* germanium, Ni<sub>i</sub>, at the measured lattice, charge 0, atom: Ge with 1 Ni at 2.40 Å and 4 Ge at 2.44 to 2.51 Å, 2.4 Å from the defect: r²SCAN ΔSCF (remark: such values missed their lab check; one k-point can split like atoms by about 0.3 eV) core-level Ge 2p binding-energy shift (relative to the perfect crystal) -0.08 eV, initial-state part of the Ge 2p shift (relative to the perfect crystal) -0.04 eV, final-state (screening) part of the Ge 2p shift (relative to the perfect crystal) -0.04 eV
* GeO<sub>2</sub>/Ge(001), Ge atom (bonded to 3 O at 1.75 to 1.77 Å and 1 Ge at 2.51 Å; 1.4 Å from the defect's centre; 2.9 Å into the amorphous GeO2 from the interface) at an O vacancy (charge 0; 1.5 Å into the amorphous GeO2 from the interface) in a stack: HSE06 ΔSCF (remark: atoms' shifts narrowly missed their lab check; one small model of the interface) core-level Ge 2p binding-energy shift (relative to the same atom without the defect) -0.66 eV
* aluminium nitride, S<sub>N</sub>-Ge<sub>Al</sub> associate, charge -2, atom: Ge with 2 N at 2.01 to 2.46 Å, 1 S at 2.32 Å and 3 Al at 2.44 to 2.62 Å, part of the defect: r²SCAN ΔSCF (remark: such values missed their lab check) core-level Ge 2p binding-energy shift (relative to Ge on Al's site at charge +1) -4.43 eV, initial-state part of the Ge 2p shift (relative to Ge on Al's site at charge +1) -3.81 eV, final-state (screening) part of the Ge 2p shift (relative to Ge on Al's site at charge +1) -0.62 eV
* cubic yttrium sesquioxide (space group Ia-3), Ge<sub>Y</sub>-Ge<sub>Y</sub> associate, charge +2, on the Y site with 6 O at 2.25 to 2.33 Å, atom: Ge with 4 O at 1.79 to 1.82 Å, part of the defect: r²SCAN ΔSCF (remark: such values missed their lab check) core-level Ge 2p binding-energy shift (relative to Ge on Y's site at charge +1) 0.08 eV, initial-state part of the Ge 2p shift (relative to Ge on Y's site at charge +1) 0.06 eV, final-state (screening) part of the Ge 2p shift (relative to Ge on Y's site at charge +1) 0.02 eV